Calculations on In3AlO6 (Cm) with DFT (PBEsol) yield a computed band gap of 1.10 eV. Measurements on SiC (P63mc) find a band gap of 3.3 eV (2H). Calculations on 2H-SiC (P6_3mc) (started as wurtzite) with PBE+D3 yield a computed band gap of 2.30 eV. With DFT (LDA), we obtain for Re3S4Cl (P-1) (+1.5% biaxial strain in the (001) plane) a computed band gap of 1.19 eV. With PW91, we obtain for CoCd2 (Fddd) a computed band gap of 0.00 eV. Calculations on Zn3SeTe2 (Imm2) with hybrid DFT (HSE06) yield a computed band gap of 2.12 eV. With r2SCAN+rVV10, we obtain for PtPd2Ni5Si8 (Pm) (-1.5% biaxial strain in the (100) plane) a computed band gap of 0.00 eV. Calculations on Sn2CdAs2 (R-3m) with DFT (PBEsol) yield a computed band gap of 0.00 eV. Calculations on Na3CsS2 (C2/m) with hybrid DFT (HSE06) yield a computed band gap of 2.93 eV. Calculations on MoSeTe (R3m) with B3LYP yield a computed band gap of 1.47 eV. Calculations on AlCu2ScO4 (P-3m1) with DFT (PBEsol) yield a computed band gap of 1.89 eV. As measured, unstrained YOs2 (C14, P63/mmc) has a band gap of 0 eV (a metal, no gap). With DFT (LDA), we obtain for C14 YOs2 (P63/mmc) (-3% biaxial strain in the (0001) plane) a computed band gap of 0.00 eV. Calculations on NbTaLi2S6 (R3) with DFT (r2SCAN) yield a computed band gap of 1.00 eV. Calculations on TiTaC2 (P4/mmm) with DFT (LDA) yield a computed band gap of 0.00 eV. With DFT (PBE), we obtain for Pt2Mo-type Ni2Mo (-1% biaxial strain in the (001) plane) a computed band gap of 0.00 eV. With DFT (PBE), we obtain for AlTlZnO4 (R3m) a computed band gap of 0.86 eV. Calculations on V4BiLiO12 (P-1) with DFT (LDA) yield a computed band gap of 1.53 eV.